Computed values

Task: estimate the PBEsol ΔSCF on r2SCAN+rVV10 geometries result for a surface Hf atom (bonded to 6 O; 2.1 Å below the adsorbate-free surface's top heavy atom) beside the adsorbed product of the step O-H* + (O)2Hf(NMe2)2* → (O)3Hf(NMe2)* + HNMe2 (earlier: Hf(NMe2)4 binds at O-H and loses NMe2 as HNMe2, then the grafted group loses NMe2 as HNMe2 to another O-H) on hydroxylated monoclinic HfO2(-111), with 2.3 terminal OH and 2.3 bridging OH per nm² (coverage 0.76 per nm²) (remark: its lab check passed, but had no case like this; its calibration, in a metal, may not carry over; the product may have lower forms; less sure for a transition metal in a compound).
Answer: Hf 4f7/2 BE (vs. E_vac of the adsorbate-free surface, one-point calibration to experiment) 20.94 eV